Calculated properties

DFT-HSE06 run on Mo3PtS2Se2Te4 (Cm) (remark: doubtful: it includes the strain energy of another functional's geometry) finished: energy of mixing from Mo3PtS4Te4 and Mo3PtSe4Te4 in the R3m structure = 6.068 meV/atom